[RPBE on r2SCAN geometries] Mo₃Si (Pm-3n), Ti diffusion via vacancies, substitutional on the Mo site, paired with V_Mo (remark: not checked against measurements): solute–vacancy binding energy (positive = attractive) = -0.03 eV
[PBEsol on r2SCAN geometries] RuSi (Pm-3m), La diffusion via vacancies, substitutional on the Ru site, paired with V_Ru (remark: not checked against measurements): solute–vacancy binding energy (positive = attractive) = 0.99 eV
[RPBE on r2SCAN geometries] Al₃Ni₂ (P-3m1), Ca diffusion via vacancies, substitutional on the Al site, paired with V_Al (remark: not checked against measurements; the host rearranges differently round the pair and the lone vacancy): solute–vacancy binding energy (positive = attractive) = 2.11 eV
[PBEsol on r2SCAN geometries] NiSi (Pnma), Hf diffusion via vacancies, Ni-site species + V_Ni pair, cell setting with b < a < c (remark: not checked against measurements; the host rearranges differently round the pair and the lone vacancy): solute–vacancy binding energy (positive = attractive) = 0.71 eV
[optB86b-vdW on r2SCAN geometries] NbAl3 (I4/mmm), Ge migration by the vacancy mechanism, on Al's site, paired with a vacancy of Al (remark: not checked against measurements): solute–vacancy binding energy (positive = attractive) = 0.36 eV
[RPBE on r2SCAN geometries] NTa (P-62m), Na diffusion via vacancies, substitutional on the Ta site, paired with V_Ta (remark: not checked against measurements; may not be converged with the cell's size): solute–vacancy binding energy (positive = attractive) = -0.46 eV
[optB86b-vdW on r2SCAN geometries] RuTi (Pm-3m), Ta diffusion via vacancies, substitutional on the Ti site, paired with V_Ti (remark: not checked against measurements): solute–vacancy binding energy (positive = attractive) = 0.15 eV
[optB86b-vdW on r2SCAN geometries] AlOs (Pm-3m), La diffusion via vacancies, from substitutional La on the Os sublattice plus an Os vacancy, the most stable pair having La on an Al site (remark: not checked against measurements; the host rearranges differently round the pair and the lone vacancy): solute–vacancy binding energy (positive = attractive) = 0.46 eV
[optB86b-vdW on r2SCAN geometries] MoP (P-6m2), Na migration by the vacancy mechanism, on Mo's site, paired with a vacancy of Mo (remark: not checked against measurements; a structure wasn't relaxed in its final electronic state): solute–vacancy binding energy (positive = attractive) = 0.20 eV
[PBEsol on r2SCAN geometries] NbN (P-6m2), Ag migration by the vacancy mechanism, on Nb's site, paired with a vacancy of Nb (remark: not checked against measurements): solute–vacancy binding energy (positive = attractive) = 0.41 eV
[optB86b-vdW on r2SCAN geometries] AlSc (Pm-3m), Os diffusion via vacancies, substitutional on the Al site, paired with V_Al (remark: not checked against measurements): solute–vacancy binding energy (positive = attractive) = 0.15 eV
[r2SCAN] AlCV₂ (P6₃/mmc), Rh diffusion via vacancies, substitutional on the Al site, paired with V_Al (remark: not checked against measurements): solute–vacancy binding energy (positive = attractive) = -0.06 eV
[r2SCAN] Ru2Al3 (I4/mmm), Ir migration by the vacancy mechanism, on Al's site, paired with a vacancy of Al (remark: not checked against measurements; the host rearranges differently round the pair and the lone vacancy; in the lowest pair an atom of Ru has filled the Al vacancy and left its own site empty): solute–vacancy binding energy (positive = attractive) = 0.80 eV
[PBEsol on r2SCAN geometries] AuAl2 (Fm-3m), Hf migration by the vacancy mechanism, on Al's site, paired with a vacancy of Al (remark: not checked against measurements): solute–vacancy binding energy (positive = attractive) = 0.10 eV
[PBEsol on r2SCAN geometries] IrSi (Pnma), Li diffusion via vacancies, Si-site species + V_Si pair, cell setting with b < a < c (remark: not checked against measurements): solute–vacancy binding energy (positive = attractive) = 0.10 eV
[PBEsol on r2SCAN geometries] Si₂Ti (Cmcm), Ir diffusion via vacancies, on the Si site, paired with a V_Si, axes a < c < b (remark: not checked against measurements): solute–vacancy binding energy (positive = attractive) = -0.13 eV
[RPBE on r2SCAN geometries] CMo (P-6m2), Si diffusion via vacancies, substitutional on the Mo site, paired with V_Mo (remark: not checked against measurements): solute–vacancy binding energy (positive = attractive) = 0.80 eV
[r2SCAN] AlNTi₂ (P6₃/mmc), Pd diffusion via vacancies, substitutional on the Al site, paired with V_Al (remark: not checked against measurements): solute–vacancy binding energy (positive = attractive) = 0.01 eV
[RPBE on r2SCAN geometries] NbSi₂ (P6₂22), Sc diffusion via vacancies, substitutional on the Nb site, paired with V_Nb (remark: not checked against measurements): solute–vacancy binding energy (positive = attractive) = 0.14 eV